When CsMg₃CdP₃ (Pmm2) (in the CsMg₃CdAs₃ lattice) is calculated with r2SCAN meta-GGA, the theoretical minimum direct band gap is 1.715 eV.

We ran DD-r2SCANH on Be₂Si₂PAs₃ (C2) and found that its theoretical minimum direct band gap is 1.743 eV and its median of the optical transition energies is 5.401 eV.

When InAlPAs (P3m1) (-1.5% strain applied along the [1-100] axis) is calculated with PET-OMAD-S+D3(BJ) (machine-learned potential), the energy difference ΔE with respect to the unstrained lattice is 1.307 meV atom⁻¹ and the stress along the uniaxial loading direction (positive for tension) is -1.188 GPa.

When Li4SiGeS6 (Cm) (+3% biaxial strain in the (001) plane) is calculated with DFT (PBEsol), the mean atomic volume is 20.1 A^3/atom.

When Ta11NbCr4 (Pm-3m) (-2% uniaxial strain along [111]) is calculated with PET-OMat-S (machine-learned potential), the energy difference ΔE with respect to the unstrained lattice is 1.511 meV atom⁻¹ and the stress along the uniaxial loading direction (positive for tension) is -1.562 GPa.

When C20H20F6O4PS12 (P-1) (+1.5% uniaxial strain along [010]) is calculated with vdW-DF-cx, the density of states N(E) averaged over approximately EF ± 0.4 eV is 0.069 states/eV per atom.

We ran PBEsol+D3(BJ) on C₅H₈BrIN₂OTe (P-1) (remark: doubtful: it includes the strain energy of another functional's geometry) and found that its E_f is -0.30 eV atom⁻¹.

We ran r2SCAN meta-GGA on ZrNi2Si (P63/mmc) and found that its mean atomic volume is 13.7 A^3/atom.

We ran r2SCAN meta-GGA on HfTiSi (P4/nmm) and found that its mean atomic volume is 17.7 A^3/atom.

We ran PBEsol+DMFT on BiFeO₃ (bismuth ferrite) (P4mm) (+2.4% [110] uniaxial strain, lateral dimensions fixed) and found that its largest persistent d-electron local moment in the paramagnet is 4.674 μB and its highest instantaneous on-site magnetic moment of the d electrons is 4.704 μB.

As measured, unstrained TiS2 (C6 (CdI2 type), P-3m1) has an optical gap of 0.7 eV (298 K, near-stoichiometric, slightly Ti-rich). When cubic titanium disulfide (-0.8% strain applied along the [001] axis) is calculated with r2SCAN meta-GGA, the theoretical bandgap is 0.00 eV.

We ran r2SCAN+rVV10+SOC on Cu₂Te (copper(I) telluride) (C2/m) and found that its mean atomic volume is 18.7 A^3/atom.

When CaCu₄In₂Sn (R-3m) is calculated with PET-OMat-S (machine-learned potential), the single-crystal elastic constant C44 is 3.80 GPa and the polycrystalline Poisson's ratio ν (Hill average) is 0.408.

We ran DFT (PBEsol) on YHf₄Mn₅ (P4/mmm) and found that its E_f is -0.04 eV atom⁻¹.

We ran DFT (PBEsol) on Mn7Pd9 (I4/mmm) (+2.4% biaxial strain in the (110) plane, other dimensions held) (remark: not the ground state) and found that its density of states N(E) averaged over approximately EF ± 0.4 eV is 0.467 states/eV per atom, its degree of spin polarisation around EF is -23.17 %, its largest atomic spin magnetic moment is 3.958 μB, its energy difference ΔE with respect to the unstrained lattice is 16.87 meV atom⁻¹ and its mean in-plane stress (negative in compression) is 7.571 GPa.

We ran vdW-DF-cx on TiZrS₂Se₂ (P-3m1) and found that its mean atomic volume is 21.2 A^3/atom.

We ran RPA@r2SCAN on Rh₃Au (Cmmm) and found that its E_f is 0.15 eV atom⁻¹.

We ran DFT (PBEsol) on Rh7Ni5 (Pmm2) and found that its density of states N(E) averaged over approximately EF ± 0.4 eV is 1.618 states/eV per atom, its degree of spin polarisation around EF is -11.11 % and its largest atomic spin magnetic moment is 0.667 μB.

When O'3-NaNiO2 (C2/m) (-1.5% biaxial strain in the (001) plane) is calculated with r2SCAN+rVV10, the magnetic moment per atom is 0.25 μ_B/atom.

We ran DFT (PBEsol) on Pt₅AuP (P4/mmm) and found that its mean atomic volume is 15.3 A^3/atom.

We ran r2SCAN meta-GGA on Pt₂Cu₃ (I4/mmm) and found that its theoretical bandgap is 0.00 eV.

When Lu4AsTe3 (Cmmm) (at 0.5 GPa) is calculated with HSE06 hybrid DFT, the theoretical bandgap is 0.00 eV.

We ran HISS on Hf₃Ti₃Ir₂ (R32) and found that its theoretical bandgap is 0.00 eV.

When CoPtNi₃Al₅ (I4mm) is calculated with r2SCAN meta-GGA, the crystallographic density Dx is 7.696 g/cm^3, the ⟨dNN⟩ is 2.469 angstrom, the lattice parameter a is 4.028 angstrom and the cell length c is 30.05 angstrom.

When Ni₂PtAl₃ (P3m1) (under biaxial strain of -1% in the (10-10) plane) is calculated with HLE17, the density of states N(E) averaged over approximately EF ± 0.2 eV is 0.426 states/eV per atom.

We ran r2SCAN meta-GGA on Mo2VSi2 (P4/mbm) (+2.4% biaxial strain in the (001) plane) and found that its mean atomic volume is 14.2 A^3/atom.

When CsClF₂ (P6₃/mmc) is calculated with HSE06 hybrid DFT, the crystallographic density Dx is 2.779 g/cm^3, the ⟨dNN⟩ is 2.145 angstrom, the lattice parameter a is 4.934 angstrom and the average Cl-site bond length (2 nearest neighbors) is 1.844 angstrom.

When TiAlO₃ (Pnma) (under biaxial strain of +4.5% in the (001) plane) is calculated with r2SCAN meta-GGA, the mean atomic volume is 9.5 A^3/atom.

We ran TASK on TiSeO (P3₁) and found that its average electron effective mass is 1.54 m_0.

We ran HSE06 hybrid DFT on SrCaPd₂Sn₄Si₂ (C2) and found that its mean atomic volume is 23.4 A^3/atom.

We ran DFT-LDA on K₄CuBr₅ (R3m) (remark: doubtful: it relaxed to a cell whose proportions differ from the given one's by over 8%) and found that its mean atomic volume is 35.2 A^3/atom.

We ran DFT (PBEsol) on BaCaIr₃Rh (R-3m) and found that its E_f is -0.20 eV atom⁻¹.